Within r2SCAN meta-GGA, AgHfPO5 in C2/c, no. 15 is found to have a ΘD (elastic) of 337.3 K. Na2BaSrBi2 in P-4m2 was studied in N12, where its ΘD (elastic) equals 136.3 K. Cs2SeN2 in R-3m was studied in DFT-LDA, where its ΘD (elastic) equals 167.4 K. Within PET-MAD-S 1.6+D3(BJ) (machine-learned potential), B4N3P in Pm, no. 6 is found to have a ΘD (elastic) of 1459 K. Within DFT (PBEsol), Pb3MgSe2Te2 in R3m is found to have a ΘD (elastic) of 197.5 K. Within DFT (PBEsol), Cu2IrMg in P4/mmm, no. 123 is found to have a ΘD (elastic) of 346.3 K. Within N12, chalcopyrite ZnGeN2 is found to have a ΘD (elastic) of 604.7 K. Ca2MgO3 in P-3m1 was studied in DFT-LDA, where its ΘD (elastic) equals 725.0 K. Within DFT (PBEsol), Sc2SbSe in P-6m2, no. 187 is found to have a ΘD (elastic) of 341.6 K. Within DFT-LDA, Pb2HgSnSe4 in P2/m, no. 10 is found to have a ΘD (elastic) of 183.8 K. Within DFT (PBEsol), Ag2ZnSiS3Se in Cm, no. 8 is found to have a ΘD (elastic) of 256.4 K. Within DFT (PBEsol), Zr2WIn in P4/mmm, no. 123 is found to have a ΘD (elastic) of 283.5 K. La2CuZn in R3m, no. 160 was studied in r2SCAN+D3(BJ), where its ΘD (elastic) equals 210.1 K. Within DFT (PBEsol), AgCuGa in P-6m2, no. 187 is found to have a ΘD (elastic) of 280.7 K. Within DFT-LDA, CaMgS2 in P4/mmm, no. 123 is found to have a ΘD (elastic) of 516.3 K. Within DFT (PBEsol), MgZn5Se6 in P3m1 is found to have a ΘD (elastic) of 262.9 K. InGa3PBi3 in Amm2, no. 38 was studied in DFT (PBEsol), where its ΘD (elastic) equals 155.9 K. Within DFT (PBEsol), Ta2NbAsN2 in Amm2, no. 38 is found to have a ΘD (elastic) of 532.9 K. Within DFT (PBEsol), CsIrSe2 in R-3m, no. 166 is found to have a ΘD (elastic) of 238.4 K. Within DFT (PBEsol), LaSeF in P-6m2 is found to have a ΘD (elastic) of 319.4 K. Within HSE12s, TaVGa in Imma, no. 74 is found to have a ΘD (elastic) of 443.1 K. LiScSe2 in R-3m, no. 166 was studied in DFT (PBEsol), where its ΘD (elastic) equals 334.8 K. Sn2Ge3C in Imm2 was studied in HSE06 hybrid DFT, where its ΘD (elastic) equals 336.5 K. Cs2IF in P4/mmm, no. 123 was studied in DFT (PBEsol), where its ΘD (elastic) equals 115.5 K.